First-principles data

[DFT (PBE)] WNb₂ (P3̄m1, trigonal), +1% biaxial strain in the (0001) plane: lowest optical phonon at the zone centre (negative if imaginary) = 138.0 cm⁻¹
[PET-MAD-S 1.6+D3(BJ) (machine-learned potential)] Sb2SeTe2, sheet, +1% biaxial strain in its plane: lowest optical phonon at the zone centre (negative if imaginary) = 51.88 cm⁻¹
[MACE-MPA-0 (machine-learned potential)] Pb₂NbTiO₆ (Pmm2, orthorhombic): lowest optical phonon at the zone centre (negative if imaginary) = 34.28 cm⁻¹
[DFT (PBEsol)] ordered Sc₀.₅Al₀.₅N (R3m, rhombohedral), +1.5% biaxial strain in the (10-10) plane: lowest optical phonon at the zone centre (negative if imaginary) = 153.8 cm⁻¹, mean electronic relative permittivity = 6.032, long-wavelength refractive index (mean over directions) = 2.456
[DFT (PBEsol)] β-tridymite SiO₂, -0.8% uniaxial strain along [0001]: lowest optical phonon at the zone centre (negative if imaginary) = -87.26 cm⁻¹
[PBE+D3(BJ)] Al₂AsN (P4/mmm, tetragonal), -3% uniaxial strain along [100]: lowest optical phonon at the zone centre (negative if imaginary) = -325.8 cm⁻¹
[EAM (force field)] TaW₃ (Cmmm, orthorhombic): lowest optical phonon at the zone centre (negative if imaginary) = 78.12 cm⁻¹
[MACE-MPA-0 (machine-learned potential)] MgGa₂N₂ (R3̄m, rhombohedral): lowest optical phonon at the zone centre (negative if imaginary) = 71.72 cm⁻¹